First-principles data

When an O self-interstitial complexed with an O self-interstitial in low quartz (SiO₂) (charge -2, atom: O with 2 Si at 1.58 to 1.75 Å, 2.4 Å from the defect) is calculated with PBEsol ΔSCF on r²SCAN geometries (remark: such values missed their lab check), the ΔBE(O 1s) vs. defect-free bulk is -3.07 eV.
We ran r²SCAN ΔSCF on an O atom (neighbours In at 2.06 Å (which has 5 O), In at 2.06 Å (6 O), In at 2.14 Å (5 O), In at 2.64 Å (6 O)) in low-density non-crystalline InGaZnO₄ (mass density 5.24 g/cm³) (defect-free, melt-quenched sample 3) (remark: not checked against measurements; a learned potential made the glass) and found that its O 1s chemical shift in binding energy, referenced to the average of all O sites in the defect-free film is -0.37 eV.
We ran LAK ΔSCF on r²SCAN geometries on an O atom (of a hydroxyl; neighbours Ga at 1.90 Å (which has 4 O), In at 2.61 Å (6 O); H at 0.984 Å; 0.98 Å from the defect) at interstitial H (charge +1; as a hydroxyl; nearest metals Ga at 2.4 Å, In at 2.6 Å, In at 2.7 Å, In at 2.8 Å and In at 3.1 Å) in amorphous In-Ga-Zn oxide (In:Ga:Zn = 2:1:3) (remark: a learned potential made the glass; without the cell's charged background, about 0.2 eV higher per unit of positive charge) and found that its O 1s chemical shift in binding energy, referenced to the average of all O sites in the defect-free film is 1.59 eV.
When an O atom (neighbours Ga at 1.91 Å (which has 4 O), Ga at 1.94 Å (4 O), Zn at 2.16 Å (4 O), In at 2.31 Å (5 O)) in amorphous phase of In-Ga-Zn-O with 2:1:1 cation stoichiometry (defect-free, melt-quenched sample 1) is calculated with LAK ΔSCF on r²SCAN geometries (remark: not checked against measurements; a learned potential made the glass), the O 1s chemical shift in binding energy, referenced to the average of all O sites in the defect-free film is 0.49 eV.